r²SCAN gives CoNiZnSn (F-43m) a real dielectric function ε_1(633 nm) of 3.4 and an imaginary part of the relative permittivity at 633 nm of 13.
r²SCAN predicts that tetragonal Sc₂MgBi (No. 123) has a real dielectric function ε_1(633 nm) of 2.2 and an imaginary part of the relative permittivity at 633 nm of 24.
r²SCAN predicts that L12 PdCu3 (Pm-3m) has a real dielectric function ε_1(633 nm) of -11 and an imaginary part of the relative permittivity at 633 nm of 17.
r²SCAN gives tetragonal Mn₂GaGe (No. 107) a real dielectric function ε_1(633 nm) of 7.2 and an imaginary part of the relative permittivity at 633 nm of 26.
r²SCAN gives tetragonal Fe₅Co₄ (No. 139) a real dielectric function ε_1(633 nm) of -1.7 and an imaginary part of the relative permittivity at 633 nm of 18.
r²SCAN predicts that Sc3PdZn2 (P-3m1) has a real dielectric function ε_1(633 nm) of -1.4 and an imaginary part of the relative permittivity at 633 nm of 11.
r²SCAN gives ScAg2Ga2 (R-3m) a real dielectric function ε_1(633 nm) of -3.3 and an imaginary part of the relative permittivity at 633 nm of 16.
r²SCAN predicts that Ag2Au2Ge (C2/m) has a real dielectric function ε_1(633 nm) of -14 and an imaginary part of the relative permittivity at 633 nm of 23.
r²SCAN gives orthorhombic BaMg₅Pd₂ (No. 71) a real dielectric function ε_1(633 nm) of -14 and an imaginary part of the relative permittivity at 633 nm of 8.0.
r²SCAN predicts that rhombohedral Sr₃LaPd₈ (No. 160) has a real dielectric function ε_1(633 nm) of -3.9 and an imaginary part of the relative permittivity at 633 nm of 25.
r²SCAN predicts that orthorhombic Sr₆Mg₅In (No. 65) has a real dielectric function ε_1(633 nm) of -6.5 and an imaginary part of the relative permittivity at 633 nm of 13.
r²SCAN predicts that monoclinic Y₄PtSeS₂ (No. 10) has a real dielectric function ε_1(633 nm) of 1.7 and an imaginary part of the relative permittivity at 633 nm of 6.4.
r²SCAN predicts that cubic Nd₃Ga (No. 221) has a real dielectric function ε_1(633 nm) of -5.7 and an imaginary part of the relative permittivity at 633 nm of 32.
r²SCAN predicts that monoclinic BaAu₄Sn₄ (No. 12) has a real dielectric function ε_1(633 nm) of -8.9 and an imaginary part of the relative permittivity at 633 nm of 18.
r²SCAN predicts that SrAu2Zn3 (P6/mmm) has a real dielectric function ε_1(633 nm) of -14 and an imaginary part of the relative permittivity at 633 nm of 12.
r²SCAN predicts that rhombohedral La₃Cu₂Al₇ (No. 166) has a real dielectric function ε_1(633 nm) of -4.3 and an imaginary part of the relative permittivity at 633 nm of 33.
r²SCAN gives monoclinic Rh₃AuGe₄ (No. 6) a real dielectric function ε_1(633 nm) of 12 and an imaginary part of the relative permittivity at 633 nm of 23.
r²SCAN gives Hf2Zr2C3 (C2/m) a real dielectric function ε_1(633 nm) of 5.1 and an imaginary part of the relative permittivity at 633 nm of 12.
r2SCAN+rVV10 predicts that La6As2Se3S (C2/m) has a real dielectric function ε_1(633 nm) of 2.7 and an imaginary part of the relative permittivity at 633 nm of 1.5.
r²SCAN predicts that tetragonal YMg₃Cu (No. 107) has a real dielectric function ε_1(633 nm) of -6.1 and an imaginary part of the relative permittivity at 633 nm of 15.
r²SCAN predicts that orthorhombic CaIn₂GaSn (No. 63) has a real dielectric function ε_1(633 nm) of -26 and an imaginary part of the relative permittivity at 633 nm of 23.
r²SCAN predicts that orthorhombic LaMg₃In₂ (No. 71) has a real dielectric function ε_1(633 nm) of -5.2 and an imaginary part of the relative permittivity at 633 nm of 32.
r2SCAN+rVV10 gives rhombohedral Sb₄Te₃ (No. 166) a real dielectric function ε_1(633 nm) of -13 and an imaginary part of the relative permittivity at 633 nm of 55.
r2SCAN+rVV10 gives trigonal La₃GeS₂ (No. 164) a real dielectric function ε_1(633 nm) of 2.8 and an imaginary part of the relative permittivity at 633 nm of 6.6.